Formula & Symmetry & Method & Remark & Result & lab value \\
\hline
(112) tetragonal ZnHgGeS$_{4}$ surface & I-4, tetragonal & HSE06, with the vacuum from r2SCAN+rVV10 & - & HSE06 ionization potential 7.84 eV; EA (HSE06) 5.35 eV & - \\
tetragonal Pt$_{5}$CrP & P4/mmm, tetragonal & DFT (r2SCAN) & - & crystallographic density D$_{x}$ 16.65 g cm⁻³; energy above the lowest-energy combination of other phases -9 meV atom⁻¹; E$_{coh}$ 5.46 eV/atom; N(E$_{F}$) 0.70 per eV per atom & - \\
three-coordinated fluorine in 2-nm-thick HfO$_{2}$ on top of 1.43-nm-thick SiO$_{2}$ with a dipole potential step of −0.2 V & - & HSE06 trap levels in a Markov noise model with charge-sheet steps & - & log₁₀ RTN (µV) 1.99 & - \\
monoclinic CuAgO$_{2}$ & C2/m, monoclinic & HSE06 with spin-orbit coupling & - & calculated energy gap 0.82 eV & - \\
tetragonal Ti$_{2}$PbBaO$_{6}$ & I4mm, tetragonal & hybrid DFT (HSE06) & - & calculated energy gap 3.26 eV & - \\
diamond (C), doped with 10^19 cm⁻³ B, grown at 1300 °C & - & VASP (PBEsol) & - & log10 p (cm^-3) 17.73; acceptor level E$_{A}$ 0.253 eV; log10 of the solubility limit in cm⁻³ 19.83; solute supersaturation Δμ -0.492 eV & - \\
HO–Si–Si(O)–Cl surface dimer & - & VASP (PBE, half hole) & - & O 1s BE shift -0.34 eV & - \\
(2-1-12) trigonal SnZnCl$_{6}$ surface & P312, trigonal & r2SCAN+rVV10 & - & IP 8.25 eV & - \\
tetragonal CdNa$_{2}$SiO$_{4}$ & I-4, tetragonal & DFT-PBEsol & - & calculated energy gap 2.43 eV & - \\
trigonal Pt$_{2}$Eu$_{2}$Ca & P-3m1, trigonal & DFT-PBE & - & maximum local magnetic moment 6.71 μ_B; saturation magnetic polarisation J$_{s}$ 1.09 T; abs((N_↑ − N_↓)/(N_↑ + N_↓)) at E$_{F}$ 81 %; E(lowest non-FM order) − E(FM) 6 meV per magnetic atom & - \\
orthorhombic NiEuGe$_{2}$ & Cmcm, orthorhombic & DFT (r2SCAN) & - & volume 18.7 Å^3/atom & - \\
(10-14) rhombohedral samarium aluminate surface & - & DFT (r2SCAN) & - & surface formation energy 1.55 J/m² & - \\
trigonal CuNF & P-3m1, trigonal & r2SCAN+D4 & - & magnetic moment 0.00 μB/atom & - \\
cubic Ir$_{6}$Gd$_{2}$C & Fm-3m, cubic & DFT (r2SCAN) & - & ΔE$_{f}$ -0.45 eV/atom & - \\
tetragonal AuNiHo$_{2}$Sb$_{2}$ & P-4m2, tetragonal & DFT-PBEsol & - & crystallographic density D$_{x}$ 10.27 g cm⁻³; N(E$_{F}$) 0.48 per eV per atom & - \\
10^16.9 cm⁻³ Li-doped CdTe from growth at 650 °C and anion share 1 & - & VASP (PBEsol with hybrid band edges) & - & log10 p (cm^-3) 16.74; acceptor level E$_{A}$ 0.0498 eV; log10 of the compensating charge density in cm⁻³ 16.09; solute supersaturation Δμ -0.659 eV & - \\
orthorhombic sodium molybdate (Na$_{2}$MoO$_{4}$) & Fddd, orthorhombic & DD-r2SCANH with spin-orbit coupling & - & difference between the lowest direct and fundamental band gaps (E$_{dir}$ − E$_{g}$) in DD-r2SCANH 0.03 eV & - \\
titanium on (110)-oriented GaP capped with 3 atomic layers of silicon & - & our DFT code (r2SCAN) & - & n-type Schottky barrier height 1.36 eV & - \\
cubic (3C) SiC with aluminum doping of 10^20.4 cm⁻³, annealed at 1200 °C after growth at 2000 °C, an anion share of 1 and a hydrogen pressure of 10^−1 bar & - & VASP (PBEsol with hybrid band edges) & hydrogen from H2 or its compound with the anion, whichever gives it the lower chemical potential; in holes, at the solubility limit & base-10 logarithm of the doping limit per cm³ 19.99 & - \\
tetragonal Al$_{4}$Ir$_{3}$Os & I4/mmm, tetragonal & DFT (r2SCAN) & - & volume 13.4 Å^3/atom & - \\
monoclinic Ba$_{2}$HIO$_{6}$ & Cm, monoclinic & DFT (r2SCAN) & - & ΔE$_{f}$ -1.76 eV/atom & - \\
cubic cesium lithium molybdate & - & DFT (r2SCAN) & - & ΔE$_{f}$ -2.32 eV/atom & - \\
TlInF6 & R-3 & PBEsol, with faces that PET-OMat relaxed and DFT didn't & - & nanoparticle formation energy at a size of 5 nm, from slabs relaxed only with a machine-learned interatomic potential -2.066 eV/atom & - \\
monoclinic aluminium phosphate (AlPO$_{4}$) & C2/c, monoclinic & DFT (r2SCAN) & - & crystallographic density D$_{x}$ 1.48 g cm⁻³; energy above the lowest-energy combination of other phases 22 meV atom⁻¹; E$_{coh}$ 5.89 eV/atom & AlPO4 (phase not stated): density = 2618 kg/m³, or 2.618 g/cm³ (single crystal) \\